Computed values

- a-SiO₂ slab with 4.1 surface OH per nm², reaction O-H* + MoCl5 → O-MoCl4* + HCl at a full inhibitor layer of trimethoxy(phenyl)silane (bound by SiPh(OMe)3 + H* → SiC8H11O2* + CH4O; 2.1 per nm²), in-plane cell area 1.45 nm²: rev-vdW-DF2//r2SCAN+rVV10 (remark: not checked against measurements; an unconfirmed saddle; one patch of a glass that a learned potential made; the slab has a lower form) saddle-point energy relative to the isolated reactants 0.34 eV, activation barrier from the adsorbed state 0.91 eV, ΔE‡ shift of the TS level by the inhibitor (inhibited − uninhibited, best site on each) 0.65 eV
- a-Al₂O₃ slab with 7.2 surface OH per nm², reaction [C2H5O]* + Mo(CO)6 → [C2H5O]Mo(CO)5* + CO at a full inhibitor layer of ethanol (bound by EtOH + OH* → C2H5O* + H2O; 5.4 per nm²), less one molecule per cell,, in-plane cell area 1.11 nm²: optB88-vdW//r2SCAN+rVV10 (remark: not checked against measurements; one patch of a glass that a learned potential made; the slab has a lower form) saddle-point energy relative to the isolated reactants 0.83 eV, activation barrier from the adsorbed state 1.78 eV, adsorbed-product state energy with respect to the isolated reactants 0.30 eV, reaction energy including product desorption, relative to the separated reactants 0.31 eV
- amorphous Si₃N₄ surface with 4.3 NH₂ nm⁻² and 4.3 NH nm⁻², reaction Mo(CO)6 → MoC6O6(NH2)* (in which the surface's Si-N bond parts, with what it took from the surface in brackets) at a full inhibitor layer of acetic acid (bound by AcOH + NH2* → C2H3O2* + NH3; 4.3 per nm²), less one molecule per cell,, in-plane cell area 1.16 nm²: r2SCAN+rVV10 (remark: not checked against measurements; its edge-sharing tetrahedra may be unusually reactive; one patch of a glass that a learned potential made; the slab has a lower form) saddle-point energy relative to the isolated reactants 0.94 eV, activation barrier from the adsorbed state 1.57 eV, ΔE‡ shift of the TS level by the inhibitor (inhibited − uninhibited, best site on each) -0.05 eV, adsorbed-product state energy with respect to the isolated reactants -0.73 eV
- a-HfO₂ slab with 6.7 surface OH per nm², reaction Ru(tmm)(CO)3 → Ru(tmm)(CO)2* + CO (Ru(tmm)(CO)3 = tricarbonyl(trimethylenemethane)ruthenium) at a full inhibitor layer of butylphosphonic acid (bound by BuPO3H2 + OH* → PC4H10O3* + H2O; 3.3 per nm²), in-plane cell area 1.19 nm²: optB88-vdW//r2SCAN+rVV10 (remark: not checked against measurements; a higher saddle may lie on the way; an unconfirmed saddle; one patch of a glass that a learned potential made) saddle-point energy relative to the isolated reactants 2.38 eV, activation barrier from the adsorbed state 3.14 eV, ΔE‡ shift of the TS level by the inhibitor (inhibited − uninhibited, best site on each) 1.80 eV